According to rev-vdW-DF2, the reaction Rh(MeCp)(chd)* → Rh(MeCp)* + chd* on Rh(111) precovered with 7.6 CO per nm² (1.57 nm² cell, chd: 1,3-cyclohexadiene) (remark: the barrier may be too high, as the path starts above the reactants' lowest state) has a Rh–C distance in the transition state, breaking bond of 2.36 Å, a TS imaginary mode frequency with a frozen slab (absolute value) of 30 1/cm, a net Bader charge on the adsorbate in the activated complex of 1.04 e and a zero-point energy contribution to the forward activation barrier of -0.06 eV.